With r²SCAN, we obtain for the Fe$_{Hf}$ defect in monoclinic HfO$_{2}$ (P2$_{1}$/c, no. 14) (minimum-energy configuration at every charge state) (remark: the spin is unsure; not checked against measurements) an Ω$_{rel}$ at q = 0 of -2.9 Å3.

Calculations on the Al$_{Si}$–Sn$_{Si}$ center in diamond cubic Si (Fd$\bar{3}$m, no. 227) (minimum-energy configuration at every charge state) with DD-r²SCAN (remark: the pair may not be bound) yield a charge-state -1 relaxation volume, Fermi level pinned to the valence band edge of 16.4 Å3, an Ω$_{rel}$ for q = -1 with E$_{F}$ at the conduction-band minimum of 19.2 Å3, a linear strain dependence of the formation energy under in-plane biaxial tension on (001), defect charge -1, Fermi level pinned at the valence band edge of -129 meV/%, a dE_f/dε for uniaxial stress ∥ [110] (ε > 0 in tension, q = -1, E$_{F}$ = E$_{VBM}$, min. over orientations) of -63 meV/% and a max ∂E$_{form}$/∂ε for [110] uniaxial stress, tension positive, maximum taken over orientations, charge state q = -1, ε$_{F}$ = VBM of -58 meV/%.

Calculations on the F$_{i}$–F$_{i}$ center in 4H-SiC (minimum-energy configuration at every charge state) with r²SCAN (remark: the pair may not be bound; not checked against measurements) yield a charge-state -2 relaxation volume, Fermi level pinned to the valence band edge of 18.2 Å3, an Ω$_{rel}$ for q = -2 with E$_{F}$ at the conduction-band minimum of 17.5 Å3, a linear strain dependence of the formation energy under in-plane biaxial tension on (001), defect charge -2, Fermi level pinned at the valence band edge of -379 meV/% and a strain sensitivity of the charged-state formation energy at the VBM, q = -2, uniaxial tensile stress along [100], signed per unit tensile strain of -152 meV/%.

With HSE06, we obtain for C on O's site next to a vacancy of O in α-Al2O3 (R-3c) (in its lowest form at each charge) (remark: not checked against measurements) a charge-state +2 relaxation volume, Fermi level pinned to the valence band edge of 4.5 Å3, an Ω$_{rel}$ for q = +2 with E$_{F}$ at the conduction-band minimum of 20.9 Å3, a linear strain dependence of the formation energy under in-plane biaxial tension on (001), defect charge +2, Fermi level pinned at the valence band edge of -47 meV/%, a dE_f/dε for uniaxial stress ∥ [100] (ε > 0 in tension, q = +2, E$_{F}$ = E$_{VBM}$, min. over orientations) of -84 meV/% and a max ∂E$_{form}$/∂ε for [100] uniaxial stress, tension positive, maximum taken over orientations, charge state q = +2, ε$_{F}$ = VBM of 35 meV/%.

With r²SCAN, we obtain for the Mn$_{Ga}$ defect in wurtzite GaN (P6$_{3}$mc, no. 186) (minimum-energy configuration at every charge state) (remark: not checked against measurements) a charge-state -1 relaxation volume, Fermi level pinned to the valence band edge of 3.9 Å3, an Ω$_{rel}$ for q = -1 with E$_{F}$ at the conduction-band minimum of -1.8 Å3, a linear strain dependence of the formation energy under in-plane biaxial tension on (001), defect charge -1, Fermi level pinned at the valence band edge of -45 meV/% and a strain sensitivity of the charged-state formation energy at the VBM, q = -1, uniaxial tensile stress along [100], signed per unit tensile strain of -15 meV/%.

Calculations on the Al$_{Zr}$–F$_{O}$ center in monoclinic ZrO$_{2}$ (P2$_{1}$/c, no. 14) (minimum-energy configuration at every charge state) with DD-r²SCAN (remark: not checked against measurements) yield an Ω$_{rel}$ at q = 0 of -2.6 Å3, a dE_f/dε for biaxial strain in the (001) plane, tension positive, q = 0 of 155 meV/% and a slope of defect formation energy vs. axial tensile strain, uniaxial stress in the [100] direction, q = 0 of 13 meV/%.